DFT results

Q: What does PBEsol give for BeZn2S3 (space group P3m1)?
A: The average volume per atom is 17.5 Å^3/atom.

Task: estimate the PBE result for S substituting for As in Al3N2As (space group Cm) (1 in 5).
Answer: unit-cell parameter a 5.810 angstrom, lattice parameter b 10.28 angstrom, c-axis lattice parameter 3.361 angstrom, average distance from the impurity site to the 4 nearest atoms 2.380 angstrom and volumetric strain based on volume per atom -0.575 %

Q: What does PBE give for a nitrogen atom occupying a carbon lattice site (NC) in Nb<sub>2</sub>CAl (space group R-3m, rhombohedral) (1 in 7)?
A: The unit-cell parameter a is 3.122 angstrom, the c-axis lattice parameter is 21.14 angstrom, the average distance from the impurity site to the 6 nearest atoms is 2.166 angstrom and the volumetric strain based on volume per atom is -0.277 %.

Task: estimate the PBE result for a neutral nickel monovacancy (v<sub>Ni</sub>) in V<sub>2</sub>CoNiSi<sub>2</sub> (space group R3m, rhombohedral) (24-atom cell) (remark: doubtful).
Answer: electronic density of states near the Fermi level (within about 0.4 eV) 0.560 states/eV per atom

Task: estimate the r2SCAN result for a 2D form of W<sub>2</sub>MoReSe<sub>7</sub>S (remark: doubtful).
Answer: work function Φ 3.77 eV

Task: estimate the PET-OMat-S (machine-learned potential) result for a (010)-oriented surface of Zr<sub>2</sub>PtNi (space group Amm2, orthorhombic) (5.1 Å film).
Answer: surface formation energy 1.70 J m-2

Q: What does HSE06 give for the (100) surface of Cd3S2Se (space group Imm2) (8.4 Å film)?
A: The computed band-gap energy is 2.55 eV.

Task: estimate the r2SCAN result for the neutral lithium interstitial (Li<sub>i</sub>) in KSnAs (space group P6<sub>3</sub>mc, hexagonal) (24-atom cell).
Answer: largest displacement magnitude among host-lattice atoms 0.234 angstrom

Q: What does SevenNet-0 (machine-learned potential) give for AlIn<sub>2</sub>Ga<sub>9</sub>N<sub>12</sub> (space group Cm, monoclinic)?
A: The ΔE<sub>f</sub> is -0.47 eV/atom.

Task: estimate the r2SCAN result for a (10-10)-oriented surface of ScAuGe (space group P6<sub>3</sub>mc, hexagonal) (14.9 Å film).
Answer: computed band-gap energy 0.00 eV

Task: estimate the PET-OMat-S (machine-learned potential) result for a (111)-oriented surface of cubic cesium zirconium iodide (6.7 Å film).
Answer: surface formation energy 0.02 J m-2

Task: estimate the PBEsol result for a (010)-oriented surface of TiTa (space group Cmmm, orthorhombic) (4.6 Å film) (remark: doubtful: it includes the strain energy of another functional's geometry).
Answer: surface formation energy 2.24 J m-2

Task: estimate the PW91 result for a neutral oxygen interstitial (O<sub>i</sub>) in wurtzite beryllia (under +2.4% of biaxial strain in the (0001) plane, 36-atom cell).
Answer: computed max. energy gap near E<sub>F</sub> 5.760 eV and computed E<sub>LUMO</sub> − E<sub>HOMO</sub> 5.760 eV
When undoped BeO (wurtzite, P63mc) is measured, the band gap is 10.59 eV.

Q: What does PBE give for a (010)-oriented surface of TaNb<sub>2</sub>CN<sub>2</sub> (space group Imm2, orthorhombic) (8.8 Å film)?
A: The electronic density of states near the Fermi level (within about 0.2 eV) is 0.419 states/eV per atom.

Task: estimate the PBEsol result for the (111) surface of alpha-AuTi3 (space group Pm-3m) (7.0 Å film).
Answer: work function Φ 4.38 eV

Task: estimate the r2SCAN+rVV10 result for HfZrTi2O8 (space group P422).
Answer: average volume per atom 10.4 Å^3/atom